Computed values

The reaction AlI* + 2 F* → Al vacancy + AlF2I(g) at a top Al atom (originally bonded to 6 F) on α-AlF₃(011̄2) at its sixfold-coordinated site (1.92 nm^2 surface supercell) was studied in rev-vdW-DF2//r2SCAN+rVV10 (remark: not checked against measurements), where its desorption energy of the etch product equals 4.65 eV. Within r2SCAN+rVV10, the reaction Zr(NMe3)* + 4 F* → Zr vacancy + ZrF4(NMe3)(g) at a top Zr atom (originally bonded to 6 F; already out on the surface, 6.4 Å from its lattice site) on surface-fluorinated monoclinic ZrO₂(1̄11) (F coverage: 18.0 atoms/nm²) (reconstructed surface, 1.33 nm² cell) (remark: not checked against measurements; the surface has many rebuilt forms, and lower ones may exist; the surface is metastable, as it has a lower form) is found to have a desorption energy of the etch product of 3.14 eV.